Simulation summary

clean silicon (001) 2×1 surface under an equibiaxial in-plane strain of −3.0%, neutral Sn atom on Si's site, 2.22 nm² surface cell
functional: r²SCAN+rVV10
average bond length between Sn in the outermost atomic layer and its host neighbors: 2.66 Å
average bond length between Sn in the second atomic layer and its host neighbors: 2.58 Å
mean length of the Sn atom's bonds to the host (in the third atomic layer (between the dimer rows)): 2.54 Å
mean length of the Sn atom's bonds to the host (in the third atomic layer (under a dimer row)): 2.72 Å
mean length of the Sn atom's bonds to the host (in the fourth atomic layer (between the dimer rows)): 2.53 Å
mean length of the Sn atom's bonds to the host (in the fourth atomic layer (under a dimer row)): 2.51 Å